DFT results

Compound; Symmetry; System; Functional; Remark; Result
lutetium silicide (LuSi); #63; 0.2 atomic percent excess lutetium; RPBE + dilute-defect thermodynamics; the same calculation in r2SCAN missed its lab check on diffusion in compounds; "effective Arrhenius activation energy at 300 °C for vacancy-mechanism diffusion along [010] via V_Lu, vacancy formation included 6.19 eV; effective Arrhenius activation energy at 300 °C for interstitial diffusion of Lu along [010], defect formation included 6.40 eV; effective Arrhenius activation energy at 300 °C for interstitial diffusion of Si along [010], defect formation included 6.09 eV"
monoclinic Ga2O3; -; Cu interstitial migration, path: the lowest for long-range travel along one line, charge +2; DFT-HSE06; "a rival form or path lies close; the supercell may bias an open shell's anisotropy; not checked against measurements"; "strain derivative of the migration barrier for biaxial strain in the (001) plane (tensile positive) -99 meV/%; dE_m/dε (uniaxial stress ∥ [100], tensile ε > 0) -29 meV/%"
baddeleyite (ZrO2); -; C_i, charge +3, spin 1/2, about C1 symmetry, nucleus: Zr with 7 O at 2.02 to 2.37 Å, 4.56 Å from the atom with the most spin; PBEsol on HSE06 geometries; "this charge is never the stable one; the isotropic part lacks core polarization"; axial hyperfine parameter b of ⁹¹Zr (defined by A∥ = a + 2b) -1.14 MHz
surface decomposition of AlBr2I* to AlBr2* + I* on the Al termination of Al3Ti(110); -; -; optB88-vdW//rev-vdW-DF2; "the same calculation in rev-vdW-DF2 missed its lab check; no saddle was found on the path"; "maximum energy along the proposed reaction path, relative to the adsorbed reactant 0.05 eV; highest energy on the proposed pathway, relative to the vapor-phase reactant -2.21 eV"
methylated amorphous SiO2 (a model of SiOCH), with 2.8 Si-CH3 and 1.4 OH per nm²; -; "tricarbonyl(1,3-cyclohexadiene)ruthenium adsorbed on a full inhibitor layer of (dimethylamino)trimethylsilane (bound by SiMe3(NMe2) + H* → SiC3H9* + C2H7N; 0.7 per nm²), 1.45 nm² cell"; rev-vdW-DF2//r2SCAN+rVV10; "not checked against measurements; one patch of a glass that a learned potential made; the slab may have a lower form"; non-dissociative adsorption energy (negative if bound) -0.58 eV
amorphous InGaZnO_x (In/Ga/Zn molar ratio 5/1/6); -; "O atom (bonded to 4 In; 2.93 Å from the defect) at an O vacancy holding two H (charge 0; as two H on metals; the missing O was bonded to 3 In; nearest metals In at 2.0 Å, In at 2.4 Å, In at 2.5 Å, In at 2.6 Å and In at 3.1 Å)"; LAK on r2SCAN geometries; "such values missed their lab check; a learned potential made the glass; includes a lasting rearrangement of the glass; the sign means little, as η is near 1"; C_Q (e²qQ/h) of ¹⁷O 1.68 MHz
hcp Ru; #194; nearest-neighbor Vac_Ru–Mn_Ru pair, in the most stable geometry along its diffusion pathway; DFT-PBEsol; -; "on-site magnetic moment of the solute 1.7 μB; change in total magnetic moment due to the defect 1.4 μB"
isolated neutral Ta–Pt atom pair; -; Φ = V/V_C, with V_C the bare-nucleus Coulomb repulsion, lowest electronic state found; scalar-relativistic r2SCAN; "not checked against measurements; lacks spin-orbit coupling, which matters here"; "V(r)/[Z₁Z₂e²/(4πε₀r)] at a separation of 1.8 Å -1.18e-05; V(r)/[Z₁Z₂e²/(4πε₀r)] at a separation of 2 Å -0.000106"
scandium-doped wurtzite GaN (50% of cation sites); -; (0001) film, ε_xx = ε_yy = -2%, single SQS cell (Ga24Sc24N48); DFT-r2SCAN; the same calculation in HSE06 missed its lab check; calculated band gap (counting any defect levels) 3.36 eV
free-standing slab model of the (101) surface of polar orthorhombic Pmn2_1 HfO2 containing 6 cation layers; -; indexed on a 3.4 × 5.1 × 3.8 Å cell, with 1 × (OH⁻ added on the positive face and H⁺ added on the negative face) per 26 Å² cell, faces named by its polarization as cut; r2SCAN+rVV10; "not checked against measurements; the film left that phase as it relaxed, and what it became depends on the search"; "d_1,2 (cation layers numbered from the P+ surface) 2.423 Å; d_2,3 (cation layers numbered from the P+ surface) 2.508 Å; d_3,4 (cation layers numbered from the P+ surface) 2.511 Å; d_4,5 (cation layers numbered from the P+ surface) 2.535 Å; d_5,6 (cation layers numbered from the P+ surface) 2.501 Å"
wurtzite Al0.75Sc0.25N with Ga on 16.7% of the cation sites; -; (0001) film at +1% biaxial strain, one quasi-random Al28Sc12Ga8N48 cell, uniform polarization reversal through the layered hexagonal structure; DFT-r2SCAN; "the same calculation in r2SCAN+rVV10 missed its lab check; real films switch at far lower fields"; "intrinsic coercive field for forward switching, from the steepest slope of the energy path 25.6 MV/cm; backward-switching intrinsic E_c, from the steepest gradient of the energy–polarization path 25.0 MV/cm"
gas-phase reaction MoO2Cl2 + SiH4 → MoO2HCl + SiH3Cl; -; -; transition-state theory on r2SCAN-D4//PBE0-D3(BJ); not checked against measurements; "log10 k_eff (s⁻¹) per molecule at 100 Pa co-reactant pressure and 200 °C -8.8; log10 k_eff (s⁻¹) per molecule at 100 Pa co-reactant pressure and 300 °C -6.8; log10 k_eff (s⁻¹) per molecule at 100 Pa co-reactant pressure and 400 °C -5.3"
polar orthorhombic (Pca21) ZrO2 with N on 3.12% of the anion sites and compensating vacancies on 1.56% of the O sites; -; homogeneous switching, Pca2_1 → Pbcm → Pca2_1 with O crossing the cation planes, stress-free Zr32O61N2 cell; DFT-PBEsol; "the same calculation in r2SCAN+rVV10 missed its lab check; real films switch at far lower fields"; "intrinsic coercive field for forward switching, from the steepest slope of the energy path 16.1 MV/cm; backward-switching intrinsic E_c, from the steepest gradient of the energy–polarization path 15.5 MV/cm"
amorphous Si2N2O with 1.7 NH2, 3.4 OH and 3.4 NH per nm²; -; reaction N-H* + RuO4 → N-RuO3(OH)*, 1.18 nm² cell; rev-vdW-DF2//r2SCAN+rVV10; "r2SCAN+rVV10 missed its lab check on barriers; its edge-sharing tetrahedra may be unusually reactive; one patch of a glass that a learned potential made; the slab has a lower form"; transition-state energy referenced to the reactants at infinite separation 0.84 eV
gaseous Al(O2CH)2⁺; -; singlet, cation of: bis(formato)aluminium; ωB97X-D3(BJ); -; "aluminum–oxygen distance (centre to ligand) 1.825 Å; smallest ∠(O–Al–O) 73 degrees; largest oxygen–aluminum–oxygen bond angle 131 degrees"
the gas-phase reaction Mg(OiPr)2 → Mg(OH)(OiPr) + propene; -; -; transition-state theory on ωB97M(2)//PBE0-D3(BJ); not checked against measurements; "common logarithm of the unimolecular rate coefficient in the high-pressure limit (s⁻¹), 200 °C -15.8; common logarithm of the unimolecular rate coefficient in the high-pressure limit (s⁻¹), 300 °C -10.7; common logarithm of the unimolecular rate coefficient in the high-pressure limit (s⁻¹), 400 °C -7.1"